Computed values

r2SCAN+rVV10 predicts that a Ta atom (bonded to 5 Cl, and to N and 2 Ta of the surface) of intact adsorbed TaCl5 on bare, distorted (100) surface of cubic TaN (coverage 0.65 × 10¹⁴ cm⁻²) (remark: the thin slab distorts; the surface is metastable, as it has a lower form) has a shortest bond length Ta-Cl of 2.41 Å, a longest bond length Ta-Cl of 2.51 Å, a bond length Ta-N (to the surface) of 2.22 Å, a bond length Ta-Ta (to the surface) of 2.83 Å and a height above the adsorbate-free surface's top heavy atom of 1.6 Å.